DFT results

Crystal; Functional; Main component Vzz of the EFG tensor at Tl [×10²¹ V/m²]; Electric field gradient asymmetry η at the thallium nucleus; Main component Vzz of the EFG tensor at Mn [×10²¹ V/m²]; Electric field gradient asymmetry η at the manganese nucleus; Mn NQCC (absolute value) [MHz]; Maximum manganese nuclear quadrupole resonance (NQR) frequency [MHz]
Tutton salt Tl₂Mn(SeO₄)₂·6H₂O; r2SCAN+U; -3.51; 0.77; -2.53; 0.59; 20.2; 5.73